First-principles data

According to r2SCAN, lithium replacing aluminum in sapphire (Al$_{2}$O$_{3}$) (charge state -2) has a Li off-centering distance d$_{off}$ of 0.14 angstrom.
According to r2SCAN, lithium replacing indium in bixbyite In$_{2}$O$_{3}$ (space group No. 206) (In site with C2 symmetry, charge state -2) has a Li off-centering distance d$_{off}$ of 0.14 angstrom.
According to r2SCAN, lithium replacing indium in rhombohedral GaInZnO$_{4}$ (space group No. 160) (ordered structure, -2 charge state) has a Li off-centering distance d$_{off}$ of 0.00 angstrom.